Calculated properties

transition-state theory on r2SCAN+rVV10 predicts that the reaction N-H* + Ru(EtCp)(NC4H4) → N-Ru(EtCp)* + pyrrole (Ru(EtCp)(NC4H4) = (ethylcyclopentadienyl)(pyrrolyl)ruthenium) at a full inhibitor layer of acetylacetone (enol) (bound by Hacac + NH2* → C5H7O2* + NH3; 3.4 per nm²) on amorphous Si3N4 with 4.3 NH2 and 4.3 NH per nm² (1.16 nm² cell, gas at 10 Pa) (remark: not checked against measurements; from a constrained structure, not a true saddle; its edge-sharing tetrahedra may be unusually reactive; one patch of a glass that a learned potential made; the slab has a lower form; with estimated vibrations) has a Arrhenius activation energy of the reaction from the adsorbed state (250 °C) of 5.81 eV, a log10 of the prefactor of the reaction from the adsorbed state in s⁻¹ (250 °C) of 12.2, a log10 of the rate constant of the reaction from the adsorbed state in s⁻¹ (250 °C) of -43.7 and a log10 of the reaction probability per collision (250 °C) of -55.7.
LAK on r2SCAN geometries predicts that an O atom (bonded to 1 Ga and 3 Zn; 3.09 Å from the defect) at an O vacancy (charge 0; the missing O was bonded to 1 Ga and 3 Zn; nearest metals Zn at 1.5 Å, Ga at 1.7 Å, Zn at 1.8 Å, Zn at 2.5 Å and Ga at 3.3 Å) in amorphous gallium-zinc oxide (1:1 Ga:Zn) (remark: such values missed their lab check; a learned potential made the glass) has a quadrupole coupling C_Q of ¹⁷O of -2.33 MHz.
CCSD(T)//ωB97X-D3(BJ) gives the dipolar dissociation (DD) channel e⁻ + GeBrI2 → I⁻ + [GeBrI]⁺ + e⁻ (gas phase) (remark: not checked against measurements) a thermochemical threshold energy at 0 K of 7.22 eV.
r2SCAN-D4/SMD//B3LYP-D4 predicts that the aqueous oxidation of the Si-Ge bond of SiH2(GeH3)-GeH3 (a cluster model of SiGe) by H2O2 (3 further explicit waters, etchant at 1 mol/L, multistep oxidation) (remark: this method missed its lab check; in ωB97M-V/SMD it lies below a neighboring minimum, so is no barrier from that side) has a Gibbs energy of the first transition state relative to the separated reactants (Si-O forms and 2 H transfers, 25 °C) of 80.7 kJ/mol.
scalar-relativistic r2SCAN gives a neutral Kr atom interacting with a neutral In atom in vacuum (different orbitals for different spins, lowest state found) an expectation value of S² (0.3 Å apart) of 3.75, an expectation value of S² (0.35 Å apart) of 0.77, an expectation value of S² (0.4 Å apart) of 0.75, an expectation value of S² (0.45 Å apart) of 3.83, an expectation value of S² (0.5 Å apart) of 3.75 and an expectation value of S² (0.6 Å apart) of 3.76.
r2SCAN+rVV10 gives a wurtzite ZnO(0001) surface, pre-fluorinated with 5.6 bridging F per nm², onto which 7.4 HF per nm² have been adsorbed (periodic surface cell, 1.08 nm² in area) (remark: a rebuilt layer, which a real surface needn't reach; the polar slab has an unscreened field) a number of broken back bonds in the cell of 14.
r2SCAN+rVV10 gives a surface Mo atom (bonded to O and 10 Mo, and to 2 C of the adsorbate; 1.1 Å below the adsorbate-free surface's top heavy atom; one of 2 alike) beside intact adsorbed 3-hexyne on O(2×1)/Mo(110) with threefold-hollow adsorption at θ_O = 0.5 (surface coverage 0.89 nm⁻²) (remark: a bond of the surface opens) a bond length Mo-O of 2.08 Å, a shortest bond length Mo-Mo of 2.66 Å, a longest bond length Mo-Mo of 3.15 Å, a shortest bond length Mo-C (to the adsorbate) of 2.26 Å and a longest bond length Mo-C (to the adsorbate) of 2.36 Å.
LDA on PBEsol geometries gives rhodium atoms randomly occupying silicon lattice sites in orthorhombic rhodium monosilicide in Pnma (6% of Si sites, equivalent to 3.0 per 100 total lattice sites) (remark: a cell changed shape, which a film might not allow) a density of states at the Fermi level of 0.41 states/(eV atom).
DD-r2SCAN predicts that a hydrogen interstitial defect in zinc-blende Si0.5Ge0.5 (atomically ordered alloy, net magnetization 1 μB/cell (q = 0), 0 μB/cell (q = -1)) (remark: one charge is never the lowest (negative U)) has a mass-weighted displacement ΔQ between the charge states (0/-1) of 1.70 amu^½ Å and a largest displacement of an atom between the charge states (0/-1) of 0.15 Å.
LAK on r2SCAN geometries predicts that an O atom (neighbours In at 2.07 Å (which has 3 O), In at 2.09 Å (4 O), In at 2.20 Å (6 O); 2.14 Å from the defect) at an O vacancy (charge +1; the missing O was bonded to 2 In and 2 Zn; nearest metals In at 1.8 Å, Zn at 2.3 Å, Zn at 2.6 Å, In at 2.6 Å and Zn at 3.3 Å) in amorphous indium-zinc oxide (2:1 In:Zn) (remark: a learned potential made the glass; it may ionize in a larger cell; this form is never the stable one in HSE06) has a net s spin on the atom (in its PAW sphere) of 0.008 electrons and a net p spin on the atom (in its PAW sphere) of 0.086 electrons.
r2SCAN ΔSCF on r2SCAN+rVV10 geometries gives a Br atom (bonded to Al, and to 3 Cu of the surface) of intact adsorbed AlBr3 on bare Cu(111) slab (surface coverage 1.14 nm⁻²) (remark: its lab check passed, but had no case like this) a core-level Br 3d5/2 binding energy (from the Fermi level, calibrated to one measured line) of 69.02 eV.
ωB97X-D3(BJ) predicts that gaseous InH(OH)2⁺ (doublet, rearranged, cation of: hydridodihydroxoindium) has a shortest In-O distance of 1.966 Å.
CCSD(T)//ωB97X-D3(BJ) gives cleavage of the WCl3–S bond in gas-phase WSCl3 (remark: not checked against measurements; some of this molecule's thresholds have a large triples correction) a bond dissociation energy at 0 K of 4.95 eV.
DFT (r2SCAN) predicts that a Ga atom (bonded to 4 O; 3.77 Å from the defect) at interstitial H (charge +1; as a hydroxyl; nearest metals Zn at 2.5 Å, Zn at 2.5 Å, In at 2.6 Å, Zn at 2.7 Å and In at 2.7 Å) in amorphous In-Ga-Zn oxide (In:Ga:Zn = 1:1:4) (remark: such values missed their lab check; a learned potential made the glass; includes a lasting rearrangement of the glass) has a quadrupole coupling C_Q of ⁷¹Ga of 15.8 MHz and a field-gradient asymmetry η of 0.87.
PBEsol on HSE06 geometries gives a vacancy of C next to a vacancy of Si in 4H-SiC in P63mc (4H polytype, charge +1, spin 3/2, on the hexagonal site of C and the hexagonal site of Si, about C3v symmetry, nucleus: C with 3 Si at 1.84 to 1.85 Å, with the most spin, mean of 3 alike) (remark: a state with opposed spins is lower; not HSE06's ground state; not a gapped ground state in this method) an isotropic ¹³C hyperfine coupling a of 28.1 MHz, an axial ¹³C hyperfine coupling b (A∥ = a + 2b) of 18.8 MHz and a net spin on the atom (in its Voronoi cell) of 0.683 electrons.
LC-ωPBE-D3(BJ)/SMD//B3LYP-D4 gives the reaction of GeF3-H with F⁻ in water that breaks the Ge–H bond (3 additional explicit water molecules, 1 M etchant, associative mechanism) (remark: this method missed its lab check; no saddle was found, so a constrained structure stands in for it) a Gibbs energy of the first transition state relative to the separated reactants (Ge-O forms and H transfer, 25 °C) of 55.8 kJ/mol.